When KTiSe2 (R-3m) (double counting: fixed, kelvin: 600) is calculated with PBEsol+DMFT at 600 K with a fixed double counting, paramagnetic, the calculated paramagnetic-phase band gap from dynamical mean-field theory is 0.0 eV, the DMFT mass enhancement is 1.9, the γ per formula unit (DMFT) is 23.8 mJ/(mol K²), the largest dynamically screened local magnetic moment along a single axis in the paramagnetic phase (DMFT) is 0.7 Bohr magnetons and the largest unscreened (instantaneous) local moment along one axis within DMFT is 1.58 Bohr magnetons.

When KIrS2 (R-3m) is calculated with DFT (PBE), the D_calc is 6.03 g cm⁻³, the energy relative to competing phases is -78 meV/atom and the E_coh is 4.30 eV per atom.

We ran r2SCAN+rVV10 on Al2Si2O5(OH)4·H2O (P1) and found that its total magnetic moment per atom is 0.0 μB per atom.

When MnCrAsO6 (P312) is calculated with DFT (r2SCAN), the E_form is -1.9 eV per atom.